First-principles data

[r2SCAN+D3(BJ)+SOC] Li2TaNbN2Cl2 (P-6m2) (remark: doubtful: it includes the strain energy of another functional's geometry): ΔEf = -1.1 eV atom⁻¹
[optB88-vdW] SrIrCd4 (Pmma) (remark: doubtful: it includes the strain energy of another functional's geometry): ΔEf = -0.2 eV atom⁻¹
[GGA-PBEsol] InGaSe3 (R-3c) (remark: doubtful: it includes the strain energy of another functional's geometry): ΔEf = -0.4 eV atom⁻¹
[r2SCAN meta-GGA] Al4PAs3 (Pmm2): ΔEf = -0.7 eV atom⁻¹
[PET-OMAD-S (machine-learned potential)] Nb2Ge3C5 (R3m): ΔEf = 0.4 eV atom⁻¹
[LAK] KYTi2O6 (Amm2): ΔEf = -3.4 eV atom⁻¹
[DFT-LDA] CuO (P63mc): ΔEf = -0.6 eV atom⁻¹ [lab value: CuO (C2/c): formation enthalpy -157 kJ/mol (298 K)]
[PET-OMat-S (machine-learned potential)] InGa3N2As2 (Amm2): ΔEf = 0.0 eV atom⁻¹